DFT results

α-aluminum oxide, vacancy-Ga pair (VAl–GaAl), in the q = -3 charge state; DFT (r2SCAN) (remark: such values missed their lab check); O 1s EB(defective) − EB(pristine) in the initial-state picture for an atom 4.3 Å from the defect centre: -2.15 eV; O 1s binding energy shift from the defect-free crystal in the initial-state approximation, for one atom 4.5 Å from the defect centre (lower value of 2 site types at this distance): -2.14 eV; O 1s BE shift vs. defect-free bulk in the initial-state approximation (single atom 4.5 Å from the defect centre, higher-valued of 2 environments at this distance): -0.85 eV
monoclinic zirconium dioxide, F-C pair (FO–CO), defect charge -1, O sites with CN = 4 (host O–Zr 2.15–2.27 Å) and CN = 3 (host O–Zr 2.05–2.16 Å); DFT (r2SCAN) (remark: such values missed their lab check); O 1s ΔBE (initial state, defective minus perfect crystal, 2-atom average at 2.7 Å from the defect center): -0.26 eV; O 1s EB(defective) − EB(pristine) in the initial-state picture for an atom 2.9 Å from the defect centre: -0.25 eV; O 1s EB(defective) − EB(pristine) in the initial-state picture for an atom 3.0 Å from the defect centre: -0.25 eV; mean O 1s BE shift vs. defect-free bulk in the initial-state approximation (2 atoms 3.1 Å from the defect centre, lower-valued of 2 groups at this distance): -0.23 eV; O 1s BE shift vs. defect-free bulk in the initial-state approximation (single atom 3.1 Å from the defect centre, higher-valued of 2 environments at this distance): -0.16 eV; O 1s EB(defective) − EB(pristine) in the initial-state picture for an atom 3.3 Å from the defect centre: -0.14 eV